Task: estimate the r²SCAN-L result for Mo6AlSi (P4/mmm, #123).
Answer: average volume per atom 15.3 A^3/atom

Q: What does PBEsol give for Mn5B2Si (I4/mcm, #140)?
A: The average volume per atom is 9.6 A^3/atom.